Computed values

crystal, symmetry, case, functional, remark, result
otherwise H-covered Si(001)-2×1 with rebonded SB steps, -, "reaction C2H2(g) → C2H2* (addition to dangling bonds; one C atom bonds to each site) at the two atoms of the upper terrace's last dimer (bare Si and bare Si), 4.73 nm² cell", rev-vdW-DF2//r2SCAN+rVV10, r2SCAN+rVV10 missed its lab check on barriers; its electronic state is in doubt, activation barrier relative to the adsorbed state -0.13 eV; energy of the transition state above the separated reactants -0.64 eV; barrier for the reverse reaction 2.24 eV; overall energy barrier (largest rise from any state to a later one) 0.00 eV
(10-14) facet of MnCl2, -, "reaction Mn(NH3)2* + 2 Cl* → Mn vacancy + MnCl2(NH3)2(g) at a top Mn atom (originally bonded to 5 Cl), 1.58 nm² surface cell", HSE06-D3(BJ)//r2SCAN+rVV10, not checked against measurements, desorption energy of the etching product 2.78 eV
gaseous In(CF3)3, -, name: tris(trifluoromethyl)indium, binary-encounter-Bethe (BEB) theory on Hartree-Fock orbitals with an ωB97M-V threshold, not checked against measurements, total ionisation cross section σ_ion for 100 eV electrons 15.4 Å²; total ionisation cross section σ_ion for 200 eV electrons 14.7 Å²; total ionisation cross section σ_ion for 500 eV electrons 9.99 Å²; total ionisation cross section σ_ion for 1000 eV electrons 6.45 Å²
aqueous [Sb(NH3)(OH)3], -, "seesaw, singlet", ωB97M-V/SMD//B3LYP-D4 with no outer waters, -, E_HOMO -9.160 eV; ε_LUMO (orbital may be diffuse) 0.956 eV; ΔE_solv (continuum model) -93.2 kJ/mol; total dipole moment 6.67 D
clean (110)-oriented RuAl surface, -, "Si atom (in SiH; bonded to H, and to 2 Ru of the surface) of reacted SiH3 (split into SiH (on Ru) and 2 × H (on Ru)), adsorbed at an areal density of 1.00/nm²", PBEsol ΔSCF on r2SCAN+rVV10 geometries, "its lab check passed, but had no case like this; other products may be lower", BE(Si 2p3/2) relative to the Fermi edge with single-line experimental calibration 99.37 eV
copper, "Fm-3m, No. 225", "self-supporting film (orientation (111), thickness 1.24 nm), 6-atomic-layer slab, ordered H adsorption on the top side at a coverage of 9 × 10¹⁴ atoms/cm², conduction along [10-1] at 300 K", RPBE on rescaled r2SCAN geometries, not checked against measurements, width-normalized ballistic conductance 12.5 G₀/nm; ballistic conductance per unit cross-sectional area 0.762 ×10¹⁵ S/m²; Sharvin conductance per unit area relative to the bulk value 0.681; conductivity normalised by its bulk value at the same constant τ 0.480; ballistic conductance normalized to the clean-film value in the same crystallographic direction 0.667
"layered hexagonal AlN alloyed with Lu (41.7% of the cation sublattice), flat layers imposed", -, "fully relaxed, single Al28Lu20N48 SQS", r2SCAN+rVV10, not checked against measurements, unit-cell dimension a 3.545 Å; lattice parameter c 4.485 Å
gaseous RuCp(CO)⁻, -, "triplet, anion of: carbonyl(cyclopentadienyl)ruthenium", PBE0-D3(BJ)//ωB97X-D3(BJ), "the singlet is spin-contaminated, so the true gap is probably about twice this", electronic energy of the singlet state with respect to the triplet state 0.16 eV
"C dangling bond (backed by three Si, a C adatom over a second-layer C) with added H near the interface of SiO2 on the polar faces of 4H-SiC (model 2)", -, "0.4 Å into the amorphous SiO2 from interface 1, the Si face (0001) of 4H-SiC against SiO2", r2SCAN, one site in one model; shallow levels aren't counted; a lower structure may be missing; the defect moves or rebonds away from this site, stable charge state at the VBM of 4H-SiC 2 e; stable charge state at the CBM of 4H-SiC 0.00 e
the reaction SiN(CH3)2* + H* → HN(CH3)2* + Si* on Si-terminated PtSi(011) (axes b < a < c), -, -, r2SCAN+rVV10//rev-vdW-DF2, not checked against measurements, ΔEr (each adsorbed species calculated separately) 0.28 eV
TaClBr + Br channel of gas-phase TaClBr2 dissociation, -, -, PBE0-D3(BJ)//ωB97X-D3(BJ), not checked against measurements; a ground state's spin is unsure, 0 K bond dissociation energy 4.07 eV
amorphous InGaZnO4 (a-InGaZnO4), -, "O atom (neighbours Ga at 2.03 Å (which has 5 O), In at 2.04 Å (4 O), In at 2.22 Å (6 O); 2.34 Å from the defect) at an O vacancy (charge +2; the missing O was bonded to 2 In and 1 Ga; nearest metals In at 2.3 Å, In at 2.5 Å, Ga at 3.0 Å, In at 3.2 Å and Ga at 3.4 Å), broadening = 1 eV, energy calibrated to expt. ZnO peak", LAK with a full core hole on r2SCAN geometries, such values missed their lab check; a learned potential made the glass, O K-edge XAS peak position (5th of 5 peaks) 542.7 eV
a-In2O3:O_i, -, "at a site where it rests at charge 0 as a peroxide ion, with O bonded to In at 2.24 Å, In at 2.37 Å, In at 2.47 Å, and O bonded to In at 2.28 Å, In at 2.29 Å, In at 2.31 Å", HISS, "a learned potential made the glass; not checked against measurements, and a related check on crystals missed; a single hole may be bound too weakly; one site in one model", defect correlation energy U_eff -0.70 eV
t-KNbO3(001) (space group P4mm) between Rh-terminated RhAl(001) electrodes in short circuit, -, "tFE = 17 cation layers, KO-terminated, RhAl (CsCl type) strained to the FE lattice, sharp interfaces, single domain", r2SCAN+rVV10, not checked against measurements, avg. out-of-plane polar cation–anion offset (bulk) 0.14 Å
(110) face of GaAs with no preadsorbed species, -, "etch step HCl(g) → Cl (on 1 Ga) + H (on 1 As) (HCl splitting its H-Cl bond, starting over Ga and As), 1.35 nm² surface cell", r2SCAN+rVV10, charges from the smooth valence density, q_Bader(reacting Ga) at the TS 0.82 e; q_Bader(reacting As) at the TS -0.64 e; q_Bader(reacting Cl) at the TS -0.50 e; q_Bader(reacting H) at the TS 0.20 e
interstitial N at the coincidence interface of B20 CoSi(001) with Ta-terminated WC-type TaN(0001), -, "one solute atom per 1.54 nm², matched at 8:21 surface cells, rotated by 0°, TaN strained by -0.5% and -1.5%", r2SCAN, "not checked against measurements; an idealized interface, with no sites tried inside the TaN; the host has moments that may be an artifact; the interface was relaxed in a higher electronic state", "E_seg,min (bulk interstitial reference in CoSi, negative = bound) -3.88 eV"
the gas-phase reaction In(acac)3 + HF → InF(acac)2 + Hacac, -, acac: acetylacetonato, ωB97M(2)//PBE0-D3(BJ), not checked against measurements; the saddle lies below the separated products; the barrier from the reactants' complex may be much higher, "enthalpy of activation, ΔH‡, at T = 298 K for a single step, with separated reactants as the zero of enthalpy 15.4 kJ/mol"
α-aluminium oxide, -, "interstitial Mn (Mn(i)), Δμi = 0 for all elements, relative to the elemental phases", HSE06, a lower state may be missing; a hybrid suits this metal reservoir poorly; not checked against measurements, defect formation energy at the valence band maximum (q = -2) 24.16 eV
amorphous In-Ga-Zn-O (In:Ga:Zn = 3:1:2), -, "O atom (bonded to 3 In and 1 Ga; 3.74 Å from the defect) at interstitial H (charge -1; as a hydroxyl; nearest metals In at 2.3 Å, In at 2.4 Å, In at 2.4 Å, In at 2.8 Å and In at 2.9 Å)", HSE06 on r2SCAN geometries, "such values missed their lab check; a learned potential made the glass; it may ionize in a larger cell; metals trap two of the electrons, and in HSE06 such forms are almost never as stable as charge +1", oxygen-17 quadrupolar coupling C_Q -3.04 MHz
CH3CNHCH3* → CH3CNHCH2* + H* on Ir(111), -, -, harmonic transition-state theory on r2SCAN+rVV10//rev-vdW-DF2, the same calculation in rev-vdW-DF2 missed its lab check on barriers, log10 k_fwd (s⁻¹) at 200 °C 5.3; log10 k_fwd (s⁻¹) at 300 °C 6.8; log10 k_fwd (s⁻¹) at 400 °C 7.8; log10 of the reverse reaction rate per site in s⁻¹ at unit coverages and 300 °C 3.4
polar orthorhombic (Pca21) HfO2 with Ba on 3.12% of the cation sites and compensating vacancies on 1.56% of the O sites, -, "(111) film at +2% biaxial strain, one quasi-random Hf31BaO63 cell, lowest unconstrained path found for polarization reversal in 32 formula units", HSE06 on r2SCAN+rVV10 geometries, -, calculated bandgap (at the transition state) 5.77 eV
gaseous NbCl5, -, name: niobium pentachloride, ωB97M-V without VV10//ωB97X-D3(BJ), -, permanent dipole moment 0.01 D
SiCl3N(CH3)2 on tetragonal WSi2(112) with Si termination, -, -, optB88-vdW//rev-vdW-DF2, the same calculation in rev-vdW-DF2 missed its lab check on binding energies, "adsorption Gibbs free energy ΔG_ads(T, p) at T = 200 °C and p = 10 Pa, harmonic approximation 0.41 eV; adsorption Gibbs free energy ΔG_ads(T, p) at T = 300 °C and p = 10 Pa, harmonic approximation 0.70 eV; adsorption Gibbs free energy ΔG_ads(T, p) at T = 400 °C and p = 10 Pa, harmonic approximation 0.99 eV"
"Si3Ge:N (P-4m2, 4.17% of Si sites, [N] = 1.5×10²¹ cm⁻³)", -, "ordered alloy, periodic array of neutral dopants, site beside 4 Si, at the undoped r2SCAN lattice, site symmetry m, no spin-orbit coupling", LAK on r2SCAN geometries, "not checked against measurements; another form is close in energy, and other methods may prefer it", "VBM energy of the doped crystal relative to the pristine VBM, after alignment at the host cores -0.046 eV; Bloch character retained by the valence band edge 82 %; fraction of the valence band edge state on nitrogen 3.2 %; valence band edge spin splitting (minority minus majority) -0.041 eV; host-core-aligned shift of the conduction band minimum (CBM) with doping 0.015 eV; CBM spectral weight 93 %"
bond scission in a free Re(NH2) molecule yielding Re and NH2, -, -, B2GP-PLYP-D3(BJ)//ωB97X-D3(BJ), not checked against measurements, 0 K bond dissociation energy 2.66 eV
"amorphous Si3N4 film surface with NH2 and NH site densities of 4.3 and 4.3 nm⁻², respectively", -, "tetrakis(dimethylamido)hafnium adsorbed on a full inhibitor layer of HCOOH (bound by HCOOH + NH2* → CHO2* + NH3; 4.3 per nm²), less one molecule per cell,, 1.16 nm² periodic slab, gas held at 10 Pa", transition-state theory on optB88-vdW//r2SCAN+rVV10, not checked against measurements; one patch of a glass that a learned potential made; the slab has a lower form; with estimated vibrations, "log10 of the fractional coverage of physisorbed or chemisorbed intact molecules in equilibrium with the gas at 250 °C, not counting reactions -6.9"
the aqueous cleavage of the Si-C bond of SiF3-CH2SiH3 (a cluster model of SiC or SiCO) by water, -, "3 further explicit waters, in pure water, associative path", ωB97M-V/SMD//B3LYP-D4, this method missed its lab check, "free energy of activation ΔG_act (25 °C, max. rise from reactants or any prior minimum) 150.2 kJ/mol; log10 of the Eyring rate constant per bond (s⁻¹) in pure water at 25 °C -13.5"
V_O + S near the interface of a-SiO2 on a-InGaZnO4, -, 1.3 Å into the a-InGaZnO4 from interface 1, r2SCAN, one site in one model; a lower structure may be missing; includes a wider rearrangement of the stack; not checked against measurements, "passivation reaction energy (negative if exothermic) exchanging atoms with orthorhombic S8 (Fermi level at mid-gap of amorphous InGaZnO4) 0.61 eV; passivation energy, H2S in and H2 out, exothermic < 0, Fermi level at amorphous InGaZnO4 mid-gap 0.89 eV"
gaseous AlF3(thf), -, name: trifluoro(tetrahydrofuran)aluminium, binary-encounter-Bethe (BEB) theory on Hartree-Fock orbitals with an ωB97M-V threshold, not checked against measurements, total ionisation cross section σ_ion for 12 eV electrons 0.0124 Å²; total ionisation cross section σ_ion for 15 eV electrons 0.306 Å²; total ionisation cross section σ_ion for 20 eV electrons 2.47 Å²; total ionisation cross section σ_ion for 30 eV electrons 7.33 Å²; total ionisation cross section σ_ion for 50 eV electrons 12.4 Å²; total ionisation cross section σ_ion for 70 eV electrons 14.2 Å²
gaseous In(CH2tBu)Cl2, -, name: dichloro(neopentyl)indium, r2SCAN-D4//ωB97X-D3(BJ), not checked against measurements; the ion is at best metastable, adiabatic ionisation potential (AIP) 8.88 eV
non-crystalline silicon oxycarbide containing 9 atom % C but no H (simulation cell Si42C10O64), -, "one Cl2 molecule, site of lowest insertion energy in one supercell, nearest atom of the unperturbed glass 3.33 Å from its center, tightest contact Cl–O 2.76 Å", rev-vdW-DF2 on r2SCAN+rVV10 geometries, "not checked against measurements; the glass is a bond-switching model; for the intact gas, which may also react with the glass", "incorporation energy E_inc (free-gas reference, negative means bound) -0.56 eV"
two-atom system of uncharged Li and C in free space, -, "lowest-lying state found, measured from the free-atom dissociation limit", scalar-relativistic MP2, not checked against measurements, pair interaction energy at an interatomic distance of 0.6 Å 36.28 eV; pair interaction energy at an interatomic distance of 0.7 Å 23.41 eV; pair interaction energy at an interatomic distance of 0.8 Å 15.97 eV; pair interaction energy at an interatomic distance of 0.9 Å 11.04 eV; pair interaction energy at an interatomic distance of 1 Å 7.458 eV; pair interaction energy at an interatomic distance of 1.1 Å 4.816 eV